Simulation summary

Ge10Si3C3 (P3m1, no. 156), neutral point defect Va_Si (next to 4 Ge), 48-atom cell
functional: HSE06
remark: doubtful: a label or description may not fit the structure that was computed
density of electronic states g(E) within roughly 0.4 eV on either side of the Fermi level: 0.143 states/eV per atom

(10-10)-oriented Zr6Al2P surface (P-62m, no. 189), 13.0 Å film
functional: r²SCAN
work function Φ: 3.8 eV

In2GaAl4As7 (R3m)
functional: HSE06
theoretical largest energy gap near the Fermi level: 1.345 eV
theoretical energy gap between occupied and unoccupied states: 1.345 eV

Ga5AlSb6 (Pmm2, no. 25), point defect Pb_Al, 1 in 4
functional: r2SCAN-L
remark: doubtful: it includes the strain energy of another functional's geometry
substitution energy: 1.2 eV

Mg5VO6 (C2/m, no. 12), point defect N_O (site 2 of 2), 1 in 18
functional: r2SCAN+D3(BJ)
theoretical energy gap between occupied and unoccupied states: 0.351 eV

(11-20)-oriented RbRuF6 surface (R-3m, no. 166), 3.9 Å film
functional: r²SCAN
max. atomic spin moment ms: 1.836 μB

Ca2IrRh3 (R-3m, no. 166)
functional: r2SCAN-L
density of electronic states g(E) within roughly 0.4 eV on either side of the Fermi level: 1.017 states/eV per atom

Au2HgSiSTeSe2 (Cm)
functional: HSE06
remark: doubtful: it includes the strain energy of another functional's geometry
ΔH_mix relative to Au2HgSiSSe3 (Cm) and Au2HgSiSTe3 (Cm): 5.692 meV atom⁻¹

Cu3Sn (I4/mmm, no. 139), neutral point defect Va_Cu (site 1 of 2), 32-atom cell, Sn-rich
functional: HSE06
remark: doubtful: it includes the strain energy of another functional's geometry
E_form: 0.2 eV

Mn2Ga2Se5, Si substituting for Ga in a sheet, 25% Si
functional: HSE06
remark: not the ground state
work function Φ: 3.8 eV

NiAu2Zn3 (P4/mmm)
functional: PET-OMat-S (machine-learned potential)
bulk modulus B: 120 GPa

(1 1 0)-oriented NbRuRhAl surface (P4mm, no. 99), 8.5 Å film
functional: PBEsol
density of electronic states g(E) within roughly 0.2 eV on either side of the Fermi level: 0.609 states/eV per atom

Zr2Pt2Se7Te (P3m1, no. 156), point defect Sc_Zr (site 1 of 2), 1 in 6
functional: r2SCAN+D3(BJ)
lattice parameter a: 3.805 Å
lattice parameter c: 22.41 Å
average bond length at the dopant site (6 nearest neighbors): 2.696 Å
relative change in mean atomic volume: -2.142 %

Ti2PdZn (F-43m, no. 216), point defect Ga_Zn, 1 in 8
functional: HSE06
substitution energy: -1.0 eV

Y2CrPt3Si4 (P-4m2, no. 115), neutral point defect Va_Pt (5-fold site), 30-atom cell
functional: r²SCAN
average nearest-neighbor outward relaxation at the defect site: -0.225 Å
maximum host-atom displacement Δr_max: 0.292 Å

Hf7ZrN8 (P-1, no. 2), neutral point defect Va_N (site 1 of 4), 32-atom cell
functional: PBEsol
density of electronic states g(E) within roughly 0.4 eV on either side of the Fermi level: 0.309 states/eV per atom

(1 1 0)-oriented SrCa2Al surface (P4mm, no. 99), 8.2 Å film
functional: AM05
theoretical energy gap: 0.0 eV

Hf2Zr2NbS10 (P3m1, no. 156), neutral point defect Va_Zr (site 1 of 2), 45-atom cell
functional: HSE06+D3(BJ)
remark: doubtful: the cells may differ in a second way, such as a distortion that only some of them made, so their differences needn't come from the stated change
density of electronic states g(E) within roughly 0.4 eV on either side of the Fermi level: 0.048 states/eV per atom

Pt5Pd3 (R-3m, no. 166), neutral point defect Va_Pt (site 1 of 3), 32-atom cell
functional: rVV10
density of electronic states g(E) within roughly 0.4 eV on either side of the Fermi level: 1.602 states/eV per atom

(1 1 0)-oriented Pt4Ni surface (I4/m, no. 87), 12.9 Å film
functional: LDA
density of electronic states g(E) within roughly 0.2 eV on either side of the Fermi level: 1.925 states/eV per atom
degree of spin polarisation around EF: -17.41 %
max. atomic spin moment ms: 0.650 μB

As2Se3 (C2/m, no. 12), point defect Rh_As (6-fold site), 1 in 12
functional: LDA
theoretical largest energy gap near the Fermi level: 0.564 eV
theoretical energy gap between occupied and unoccupied states: 0.564 eV
experiment: undoped As2Se3 (amorphous): optical gap 1.8 eV (approximate)

Si7Ge2Sn5 (Cm, no. 8), neutral point defect Va_Ge (next to 1 Si and 3 Sn), 42-atom cell, from the pure elements
functional: vdW-DF3-opt1
remark: doubtful
E_form: 1.2 eV

(1 0 0)-oriented Sr2GaNbO6 surface (I4/m, no. 87), 11.1 Å film
functional: N12
remark: doubtful: it includes the strain energy of another functional's geometry
γ_surf: 1.1 J/m2

(1 0 0)-oriented CaScSb surface (I4/mmm, no. 139), 8.9 Å film
functional: r²SCAN
γ_surf: 1.0 J/m2